Computed values

B2 HfRu (space group Pm-3m), (110) surface by the study of adsorption in HSE06 (starting from r2SCAN's structures) -> CO adsorption energy (HSE06) -2.406 eV
Ag2ZnGeTe4 (space group I-4, No. 82), (110) surface by the study of adsorption in HSE06 (starting from r2SCAN's structures) -> CO adsorption energy (HSE06) -0.22 eV
NaCu5Br12 (space group P-1, No. 2), (-111) surface by the study of adsorption in HSE06 (starting from r2SCAN+rVV10's structures) -> CO adsorption energy (HSE06) -0.06 eV
BaSrPrNbO6 (space group P-1, No. 2), (1-10) surface, slab: large by the study of adsorption in HSE06 (starting from r2SCAN's structures) -> CO adsorption energy (HSE06) -0.24 eV
RbZnAuS2 (space group Cmme), (010) surface by the study of adsorption in HSE06 (starting from r2SCAN+rVV10's structures) -> CO adsorption energy (HSE06) -0.08 eV
Ti3Nb2MoB4 (space group Amm2, No. 38), (011) surface by the study of adsorption in HSE06 (starting from r2SCAN's structures) -> CO adsorption energy (HSE06) -3.372 eV
Ag6SbF12 (space group R-3, No. 148), (0001) surface by the study of adsorption in HSE06 (starting from r2SCAN+rVV10's structures) -> CO adsorption energy (HSE06) -0.52 eV
Ge3Te4 (space group R-3m, No. 166), (0001) surface, slab: large by the study of adsorption in HSE06 (starting from r2SCAN+rVV10's structures) -> CO adsorption energy (HSE06) 0.01 eV
CsI5 (space group Cmcm, No. 63), (100) surface by the study of adsorption in HSE06 (starting from r2SCAN+rVV10's structures) -> CO adsorption energy (HSE06) -0.11 eV
alpha-BiBr, (10-1) surface by the study of adsorption in HSE06 (starting from r2SCAN+rVV10's structures) -> CO adsorption energy (HSE06) 0.00 eV
Zr6CN5 (space group C2/m), (131) surface by the study of adsorption in HSE06 (starting from r2SCAN's structures) -> CO adsorption energy (HSE06) -0.876 eV
LiMnI3 (space group R-3, No. 148), (01-15) surface, slab: large by the study of adsorption in HSE06 (starting from r2SCAN's structures) -> CO adsorption energy (HSE06) -0.29 eV
Ba3In2O6 (space group I4/mmm, No. 139), (001) surface by the study of adsorption in HSE06 (starting from r2SCAN+rVV10's structures) -> CO adsorption energy (HSE06) -0.30 eV
Hf5TiN6 (space group P-3m1, No. 164), (10-10) surface by the study of adsorption in HSE06 (starting from r2SCAN's structures) -> CO adsorption energy (HSE06) -0.968 eV
RbFeF4 (space group P4/mmm, No. 123), (001) surface by the study of adsorption in HSE06 (starting from r2SCAN's structures) -> CO adsorption energy (HSE06) -0.07 eV
VO (space group Pmmn, No. 59), (010) surface by the study of adsorption in HSE06 (starting from r2SCAN's structures) -> CO adsorption energy (HSE06) -1.06 eV, H2O adsorption energy (HSE06) -0.54 eV, E_ads(CO) − E_ads(H2O) (HSE06) -0.52 eV
VW (space group Cmmm), (001) surface by the study of adsorption in HSE06 (starting from r2SCAN's structures) -> CO adsorption energy (HSE06) -3.551 eV
Ag2HgGeTe2S2 (space group C2), (100) surface by the study of adsorption in HSE06 (starting from r2SCAN+rVV10's structures) -> CO adsorption energy (HSE06) -0.10 eV
GaSb2Te2Cl4 (space group P-1, No. 2), (10-1) surface by the study of adsorption in HSE06 (starting from r2SCAN+rVV10's structures) -> CO adsorption energy (HSE06) -0.10 eV
PbSb2O6-type CaSb2O6 (space group P-31m, No. 162), (0001) surface by the study of adsorption in HSE06 (starting from r2SCAN's structures) -> CO adsorption energy (HSE06) -0.35 eV
AgZn2BO4 (space group I-42m, No. 121), (103) surface by the study of adsorption in HSE06 (starting from r2SCAN+rVV10's structures) -> CO adsorption energy (HSE06) -1.24 eV
chalcopyrite CuGaTe2 (space group I-42d), (110) surface by the study of adsorption in HSE06 (starting from r2SCAN's structures) -> CO adsorption energy (HSE06) -0.47 eV
fcc Ir (space group Fm-3m), (111) surface by the study of adsorption in HSE06 (starting from r2SCAN's structures) -> CO adsorption energy (HSE06) -2.378 eV
TiGe2O6 (space group C2/c, No. 15), (110) surface by the study of adsorption in HSE06 (starting from r2SCAN's structures) -> CO adsorption energy (HSE06) -0.15 eV
chalcopyrite MgSiP2 (space group I-42d), (110) surface by the study of adsorption in HSE06 (starting from r2SCAN+rVV10's structures) -> CO adsorption energy (HSE06) -0.45 eV
TiSnO4 (space group Cmmm, No. 65), (100) surface, slab: large by the study of adsorption in HSE06 (starting from r2SCAN's structures) -> CO adsorption energy (HSE06) -0.58 eV
RbUBr6 (space group R-3, No. 148), (11-20) surface by the study of adsorption in HSE06 (starting from r2SCAN+rVV10's structures) -> CO adsorption energy (HSE06) -0.09 eV
AgIn3As2S2 (space group P-4m2, No. 115), (114) surface by the study of adsorption in HSE06 (starting from r2SCAN+rVV10's structures) -> CO adsorption energy (HSE06) -0.21 eV
scheelite ZrGeO4, (001) surface by the study of adsorption in HSE06 (starting from r2SCAN's structures) -> CO adsorption energy (HSE06) -0.53 eV
Ti3Ru4Si (space group R-3m, No. 166), (01-18) surface by the study of adsorption in HSE06 (starting from r2SCAN's structures) -> CO adsorption energy (HSE06) -2.482 eV
Ag2HgGeTe4 (space group I-4), (110) surface by the study of adsorption in HSE06 (starting from r2SCAN's structures) -> CO adsorption energy (HSE06) -0.22 eV
Ti3Ta2C4 (space group C2/m, No. 12), (001) surface by the study of adsorption in HSE06 (starting from r2SCAN's structures) -> CO adsorption energy (HSE06) -1.817 eV